DFT results

BeCd₃Te₄ in P-43m, cubic, gap: HSE06, wavelength: 633, pitch: 285, height: 260; r²SCAN+rVV10 with the gap of HSE06, with independent particles; film's refractive index n at 633 nm: 2.96; film's extinction coefficient k at 633 nm: 0.00